According to PET-OMat-S (machine-learned potential), B2 RhIn (under biaxial strain of +1.6% in the (110) plane, other dimensions fixed) has an energy relative to the unstrained cell of 8.172 meV/atom and a mean in-plane stress, positive in tension of 4.614 GPa.
At the DFT-r2SCAN level, ordered Si0.5Sn0.25Ge0.25 (Cc) (ε_[001] = -2%, uniaxial) shows an energy relative to the unstrained cell of 3.967 meV/atom and a uniaxial stress, positive in tension of -2.648 GPa.
According to DFT-PBEsol, orthorhombic Ta3N5 (ε_biax = +0.75% in the (010) plane) has an energy relative to the unstrained cell of 1.907 meV/atom and a mean in-plane stress, positive in tension of 3.198 GPa.
According to PET-OMat-S (machine-learned potential), SrAl2C2 (P-3m1) (+2.4% biaxial strain in the (0001) plane, other dimensions held) has an energy relative to the unstrained cell of 13.62 meV/atom and a mean in-plane stress, positive in tension of 5.952 GPa.
According to DFT-PBEsol, wurtzite ZnTe (P63mc) (ε_biax = -1.2% in the (0001) plane) has an energy relative to the unstrained cell of 3.437 meV/atom and a mean in-plane stress, positive in tension of -1.347 GPa.
At the DFT (LDA) level, LiY2AuO2Te2 (P-4m2) (+2.4% uniaxial strain along [100]) shows an energy relative to the unstrained cell of 3.865 meV/atom and a uniaxial stress, positive in tension of 2.809 GPa.
According to PET-OMat-S (machine-learned potential), Cu2CdSiSe4 (Pmn21) (ε = +2% along [100], all other strain components zero) has an energy relative to the unstrained cell of 2.598 meV/atom and a uniaxial stress, positive in tension of 1.784 GPa.
According to DFT-PBEsol, K4ZnSb2 (R-3m) (ε_biax = -1% in the (10-10) plane) has an energy relative to the unstrained cell of 0.837 meV/atom and a mean in-plane stress, positive in tension of -0.327 GPa.
At the DFT-PBEsol level, θ-Al2O3 (C2/m) (ε_biax = +2% in the (001) plane) shows an energy relative to the unstrained cell of 9.085 meV/atom and a mean in-plane stress, positive in tension of 7.637 GPa.
At the vdW-DF3-opt1 level, BaWF6 (Fm-3m) (ε = +2% along [001], all other strain components zero) shows an energy relative to the unstrained cell of 3.071 meV/atom and a uniaxial stress, positive in tension of 1.991 GPa.
At the CHGNet 0.3.0 (machine-learned potential) level, rock-salt LaO (Fm-3m) (-3% biaxial strain in the (001) plane) shows an energy relative to the unstrained cell of 6.873 meV/atom and a mean in-plane stress, positive in tension of -2.103 GPa.
At the DFT-r2SCAN level, K2S2O5 (P21/m) (-1.5% biaxial strain in the (001) plane) shows an energy relative to the unstrained cell of 1.514 meV/atom and a mean in-plane stress, positive in tension of -0.926 GPa.